formula & symmetry & case & theory & remark & effective mass of electrons [m0] \\
\hline
AlAu$_{2}$BSe$_{4}$ & I$\bar{4}$ & - & DFT-HSE06 & - & 0.12 \\
In$_{2}$O$_{6}$BrCl & R3m & - & mTASK & - & 0.80 \\
Sr$_{2}$AlNbO$_{6}$ (strontium aluminum niobate) & Fm$\bar{3}$m & +1.2% axial strain in the [111] direction & DFT-HSE06 & doubtful: the result may have an error that comes from the set-up or the analysis & 0.88 \\
Cd$_{5}$PbSe$_{4}$Te$_{2}$ & P3m1 & - & DFT-r2SCAN & - & 0.21 \\
Li6PO5Cl & F-43m & - & DFT (LDA) & - & 0.60 \\
Ga$_{2}$Y$_{2}$Sc$_{3}$N$_{7}$ & R3m & +2.4% (0001) biaxial strain & DFT-r2SCAN & - & 0.43 \\
AgCN (silver(I) cyanide) & R3m & +0.5% (11$\bar{2}$0) biaxial strain & GLLB-SC & doubtful & 0.80 \\
SrCaS4 & C2/m & - & TASK & - & 0.37 \\
Al$_{8}$As$_{7}$Sb & R3 & - & TASK & - & 0.16 \\
Mg$_{2}$SrAs$_{2}$O$_{8}$ & R$\bar{3}$ & - & mBEEF & - & 0.46 \\
Nb$_{3}$TaGa$_{4}$O$_{16}$ & C2 & - & DFT-r2SCAN & - & 1.12 \\
Nb$_{2}$SrSe$_{6}$ & P$\bar{3}$1m & - & MN12-L & doubtful & 0.98 \\
Ti2P2O9 & P21/c & -1.6% uniaxial strain along [010] & DFT-r2SCAN & doubtful & 5.63 \\
Be4MgTe5 & I-4m2 & - & WC & doubtful & 0.36 \\
monoclinic magnesium wolframate & - & (001) plane strained biaxially by +1%, remaining dimensions unchanged & DFT-PBEsol & - & 2.18 \\
C2H6N10S2 & P-1 & - & optB86b-vdW & - & 2.75 \\